Calculated properties

When NiRhVTa5 [#25] is calculated with r²SCAN, the mean interatomic distance between tantalum and its 14 nearest neighbouring atoms is 2.931 Å.

We ran r²SCAN on Ta3VCu2 [Amm2] and found that its mean interatomic distance between tantalum and its 14 nearest neighbouring atoms is 2.917 Å.

When Zr2Ta6Rh [Immm] is calculated with r²SCAN, the mean interatomic distance between tantalum and its 14 nearest neighbouring atoms is 3.065 Å.

When Co5WTi3Ta3 [#44] is calculated with PBEsol, the mean interatomic distance between tantalum and its 14 nearest neighbouring atoms is 2.792 Å.

We ran r²SCAN on SnWTa2 [#40] and found that its mean interatomic distance between tantalum and its 14 nearest neighbouring atoms is 3.038 Å.

We ran r²SCAN on Ta2WAu [Ama2] and found that its mean interatomic distance between tantalum and its 14 nearest neighbouring atoms is 2.998 Å.